r2SCAN ΔSCF on r2SCAN+rVV10 geometries predicts that a surface N atom (bonded to 3 Si, and to Si of the adsorbate; 1.5 Å below the adsorbate-free surface's top heavy atom) beside reacted Si2Cl6 (split into Cl4Si2 (on N and Si) and 2 × Cl (on Si)) on beta-Si3N4 (0001) (clean surface) (coverage 0.67 per nm²) (remark: its lab check passed, but had no case like this; the surface is metastable, as it has a lower form; other products may be lower) has a N 1s binding energy (referenced to the vacuum level of the adsorbate-free surface, calibrated to one measured line) of 403.90 eV, a N 1s chemical shift referenced to the substrate's own N 1s line of 1.26 eV, an initial-state contribution to the N 1s core-level shift relative to the substrate peak of 1.46 eV and a final-state contribution to the N 1s core-level shift relative to the substrate peak of -0.20 eV.